DFT results

* pyrochlore Ho2Hf2O7: r²SCAN density ρ 9.40 g/cm3, decomposition energy (negative if stable) 48 meV/atom
* LiGdCl4 [I41/a, no. 88]: r2SCAN+rVV10 density ρ 3.75 g/cm3, decomposition energy (negative if stable) 10 meV/atom, cohesive energy 4.35 eV/atom
* chalcopyrite ZnGeP2 [I-42d]: r²SCAN density ρ 4.17 g/cm3, decomposition energy (negative if stable) -40 meV/atom [experiment: density 4.17 g/cm³ (chalcopyrite)]
* PdAgTl [P63/mmc, no. 194]: r2SCAN+rVV10 density ρ 12.73 g/cm3, decomposition energy (negative if stable) 58 meV/atom, cohesive energy 3.42 eV/atom, D(EF) 0.34 per eV per atom
* Sc2S3-type Lu2Se3: r²SCAN density ρ 7.21 g/cm3, decomposition energy (negative if stable) -152 meV/atom, cohesive energy 5.34 eV/atom
* Ca2LaBiO6 [Pc], no spin: r2SCAN+rVV10 density ρ 5.96 g/cm3, cohesive energy 5.49 eV/atom
* 1T'-TaTe2 [C2/m, no. 12]: vdW-DF3-opt2 density ρ 9.22 g/cm3, decomposition energy (negative if stable) -41 meV/atom, D(EF) 0.36 per eV per atom [experiment: density 9.4 g/cm³]
* Sc3BO6 [Cmc21, no. 36]: r2SCAN+rVV10 density ρ 4.01 g/cm3, decomposition energy (negative if stable) 50 meV/atom, cohesive energy 7.15 eV/atom
* NaCl-type LuTe: r²SCAN density ρ 9.21 g/cm3, decomposition energy (negative if stable) 89 meV/atom, cohesive energy 4.53 eV/atom, D(EF) 0.54 per eV per atom
* YV3Co3Sn6 [P6mm, no. 183]: r²SCAN density ρ 8.18 g/cm3, decomposition energy (negative if stable) 74 meV/atom, cohesive energy 4.14 eV/atom, D(EF) 0.41 per eV per atom
* ZnWO4 [P2/c, no. 13]: r²SCAN density ρ 7.91 g/cm3, decomposition energy (negative if stable) -54 meV/atom, cohesive energy 5.61 eV/atom [experiment: density 7.8 g/cm³ (experimental density)]
* Pb2Bi2O2S3 [C2/m, no. 12]: r2SCAN+rVV10 density ρ 7.92 g/cm3, decomposition energy (negative if stable) 29 meV/atom, cohesive energy 3.80 eV/atom
* Lu5Co2B6 [R-3m, no. 166]: r²SCAN density ρ 9.60 g/cm3, decomposition energy (negative if stable) 42 meV/atom, cohesive energy 5.80 eV/atom, D(EF) 0.43 per eV per atom
* ZrNb3C4 [R-3m, no. 166]: r²SCAN density ρ 7.44 g/cm3, decomposition energy (negative if stable) 9 meV/atom, cohesive energy 7.66 eV/atom, D(EF) 0.34 per eV per atom
* FeZn2 [Cmcm, no. 63]: r²SCAN density ρ 7.90 g/cm3, decomposition energy (negative if stable) 6 meV/atom, cohesive energy 2.55 eV/atom, D(EF) 0.31 per eV per atom
* LiSiBO4 [I-4]: r2SCAN+rVV10 density ρ 2.80 g/cm3, decomposition energy (negative if stable) -11 meV/atom, cohesive energy 6.26 eV/atom